Computed values

SSeZn₂ (112) surface (P4̄m2) by DFT (r2SCAN) -> surface energy 0.47 J/m2
In₄S₃ (Pnnm) by hybrid DFT (HSE06) -> volume 26.4 Å³/atom
Hg3W8Se16 (P-3m1) by MPB, on r²SCAN+rVV10 with the gap of HSE06 -> least pitch of two waveguides at 1550 nm 964 nm
fluorite-type Al₂Cu by DFT-PBEsol -> density 4.16 g/cm³, energy above competing phases -28 meV/atom, states at Fermi level 0.28 per eV per atom; vs lab value: Al2Cu (θ, I4/mcm): density = 4.36 g/cm³